DFT results

Within RPBE//rev-vdW-DF2, HN(CH3)2 adsorbed on Mo(110) (remark: the same calculation in rev-vdW-DF2 missed its lab check on binding energies) is found to have a harmonic free energy of adsorption at 10 Pa (200 °C) of 0.80 eV, a harmonic free energy of adsorption at 10 Pa (300 °C) of 1.05 eV and a harmonic free energy of adsorption at 10 Pa (400 °C) of 1.30 eV.